First-principles data

Q: What does r2SCAN+rVV10 with HSE06 band edges give for RbBr(110)/hexagonal CdSe(11-20)?
A: The barrier height for holes going from RbBr to CdSe is -1.62 eV and the barrier height for electrons going from CdSe to RbBr is 2.28 eV.

Task: estimate the r2SCAN+rVV10 with HSE06 band edges result for the FeAl3Si2(100)/ThCu2P2(10-11) interface (remark: this method failed a lab check: a barrier's change between two metals on one substrate).
Answer: n-type Schottky barrier height -0.142 eV and p-type Schottky barrier height 0.491 eV

Task: estimate the r2SCAN+rVV10 result for R-3m CuAlO2(01-12) on I4/mmm Ba2ZrO4(001).
Answer: ideal work of separation (W_sep) 0.977 J m⁻², closest atomic contact across the interface 1.91 angstrom and interface dipole potential 2.50 eV

Q: What does r2SCAN+rVV10 with HSE06 band edges give for P6/mmm NbB2(0001) on P-3m1 CaZn2P2(0001) (remark: this method failed a lab check: a barrier's change between two metals on one substrate)?
A: The n-type Schottky barrier height is 0.605 eV and the p-type Schottky barrier height is 0.891 eV.

Task: estimate the r2SCAN+rVV10 result for the TiO2(112) [I41/amd]/CaO(100) interface.
Answer: ideal work of separation (W_sep) 0.395 J m⁻², closest atomic contact across the interface 2.53 angstrom and interface dipole potential 0.926 eV

Task: estimate the r2SCAN with HSE06 band edges result for a film of Sb on CdSe(0001) (remark: this method failed a lab check: a barrier's change between two contacts on one III–V crystal; this method failed a lab check: a barrier's change between two nitrides or other such compounds on Si or Ge).
Answer: n-type Schottky barrier height -0.570 eV and p-type Schottky barrier height 1.98 eV

Q: What does r2SCAN+rVV10 give for NiAl(110) on Nb2C(01−11) (anti-CdI2 structure)?
A: The separation work is 3.30 J m⁻², the Wad (capped at 2γ_metal) is 3.30 J m⁻², the contact angle is 49.5 ° and the interfacial separation is 2.05 angstrom.

Q: What does r2SCAN+rVV10 give for the Pt(100)/MgSe2(100) interface?
A: The closest atomic contact across the interface is 2.39 angstrom and the interface dipole potential is 0.530 eV.